Simulation summary

Our DFT code (r²SCAN) run on ZnTe–CdTe alloy (10% CdTe) doped with P to 10^17.75 cm⁻³ and grown at 700 °C at anion share 0.2 (remark: an upper limit) finished: compensating charge density (log10 of the value in cm⁻³) = 12
r²SCAN+rVV10 run on triclinic ReTeSe (space group P-1, no. 2) finished: volume = 23.1 Å3/atom
VASP (PBEsol with hybrid band edges) run on ZnTe–CdTe alloy (5% CdTe) doped with P to 10^19.35 cm⁻³ and grown at 1000 °C at anion share 0.2 finished: log₁₀ of the free-hole density n_h in cm⁻³ = 19.31, log10 dopant solubility [cm^-3] = 19.38, solute supersaturation Δμ = -0.0139 eV
r2SCAN run on monoclinic NaYO2 (space group C2/c, no. 15) finished: crystal density = 4.40 g/cm³, energy relative to competing phases = -124 meV/atom, E_coh = 5.77 eV atom⁻¹
r2SCAN run on triclinic Na2Zn(SeO4)2·2H2O (space group P-1, no. 2) finished: theoretical band-gap energy = 4.10 eV
HSE06 (33% exact exchange in cubic BN) defect energies in mass action run on cubic BN, doped with 10^18.55 cm⁻³ Be, grown at 1700 °C with anion share 1 finished: log₁₀ of the free-hole density n_h in cm⁻³ = 17.25, compensating charge density (log10 of the value in cm⁻³) = 12.75, solute supersaturation Δμ = -0.0876 eV
r2SCAN run on monoclinic Ba3HfTi2O9 (space group Cm, no. 8) finished: total magnetic moment per atom = 0.00 Bohr magnetons per atom
r2SCAN run on tetragonal LaCoGe (space group P4/nmm, no. 129) finished: formation energy = -0.60 eV atom⁻¹
Our DFT code (r²SCAN) run on GaAs with 10^18.5 zinc dopant atoms per cubic centimetre, synthesized at 900 °C with the anion share set to 0.66 finished: log₁₀ of the free-hole density n_h in cm⁻³ = 18.50, solute supersaturation Δμ = -1.15 eV
r²SCAN+rVV10 run on Ra2RuH6 (space group P-3m1), (0001) surface finished: E_vac − E_VBM = 2.03 eV
RPBE run on cubic Rh3PbB (space group Pm-3m, no. 221), compare: mixture finished: V_0 (RPBE) = 15.02 Å3/atom, RPBE formation energy = -0.190 eV atom⁻¹
r2SCAN run on half-Heusler MgPdSb (space group F-43m) finished: formation energy = -0.67 eV atom⁻¹
PBE run on GdTaIr6 (space group Fm-3m) finished: crystal density = 19.52 g/cm³, energy relative to competing phases = 137 meV/atom, E_coh = 7.48 eV atom⁻¹, Fermi-level density of states = 0.65 per eV per atom
r2SCAN run on monoclinic ScHf10N12 (space group C2/m, no. 12) finished: formation energy = -1.95 eV atom⁻¹
Our DFT code (PBEsol) run on InSe: monolayer InSe with 2 O added and 1 Se removed, structure 00f31d finished: energy relative to the starting structure = -0.72 eV
r2SCAN run on tetragonal ZrVGe (space group I4/mmm, no. 139) finished: site magnetic moment (max.) = 1.26 μ_B, saturation magnetisation μ_0M_s = 0.00 T, spin polarization ratio at the Fermi energy (absolute value) = 0.0 %, E(lowest non-FM order) − E(FM) = -49 meV per magnetic atom
PBE run on LaSb2 (space group I4/mmm) finished: volume = 34.6 Å3/atom
VASP (PBEsol with hybrid band edges) run on SnS, doped with 10^19.5 cm⁻³ Na, grown at 700 °C with anion share 1 (remark: in holes, at the solubility limit) finished: log10 of the doping limit in cm⁻³ = 20.55
HSE06 run on monoclinic Sn3O4 (space group P2_1/c, no. 14) finished: theoretical minimum direct band gap = 2.76 eV
r²SCAN+rVV10 run on Pt2I3Cl (space group P21/c) finished: total magnetic moment per atom = 0.00 Bohr magnetons per atom
r2SCAN run on epsilon-HfH2, (112) surface plane finished: specific surface energy = 1.69 J/m²
r2SCAN run on tetragonal LiCo2Si2 (space group I4/mmm, no. 139) finished: total magnetic moment per atom = 0.00 Bohr magnetons per atom
PBE run on hexagonal RaAu2 (space group P6/mmm, no. 191) finished: crystal density = 11.15 g/cm³, E_coh = 3.16 eV atom⁻¹, Fermi-level density of states = 0.31 per eV per atom
r2SCAN run on rhombohedral LaUSe2 (space group R-3m, no. 166) finished: ⟨γ⟩_Wulff = 0.56 J/m², percentage area of the main crystallographic form in the equilibrium habit = 100 %, flatness of the Wulff polyhedron = 1, elongation of the equilibrium morphology = 1, ΔE_f (5 nm particle) = -1.695 eV atom⁻¹